Computed values

DFT (PBEsol) gives InAg3O2 (Pmma) an average DOS within approximately ±0.4 eV of the Fermi level of 0.181 states/eV per atom.
DFT (PBEsol) gives orthorhombic MnFe₂Pd₄Pt₅ (Pmm2) (+2% uniaxial strain along [010]) an average DOS within approximately ±0.4 eV of the Fermi level of 0.938 states/eV per atom, a DOS spin polarization near E_F of -22.69 %, a largest local spin magnetic moment μ_spin of 3.729 μ_B, a strain energy of 2.803 meV atom⁻¹ and an applied uniaxial stress (σ > 0 for tension) of 3.423 GPa.
DFT-LDA predicts that W2Nb2SeTe7 (Pm) has an average DOS within approximately ±0.4 eV of the Fermi level of 0.410 states/eV per atom.
DFT-LDA predicts that monoclinic Ta₄WTi₂C₇ (Cm) (-0.8% biaxial strain in the (001) plane) (remark: doubtful: the average over energy may be far from the value at the Fermi level itself, and can even change the other way) has an average DOS within approximately ±0.4 eV of the Fermi level of 0.315 states/eV per atom.
rVV10 predicts that orthorhombic Ge₅C₇ (Pmm2) has an average DOS within approximately ±0.4 eV of the Fermi level of 0.170 states/eV per atom.
rVV10 gives Mo3ReSe8 (Pmm2) an average DOS within approximately ±0.4 eV of the Fermi level of 0.243 states/eV per atom.
DFT (PBEsol) gives monoclinic Be₂NiZnAl₂ (Pm) an average DOS within approximately ±0.4 eV of the Fermi level of 0.326 states/eV per atom.
LAK gives monoclinic TiHfCN (Pm) (+1.6% uniaxial strain along [001]) an average DOS within approximately ±0.4 eV of the Fermi level of 0.285 states/eV per atom.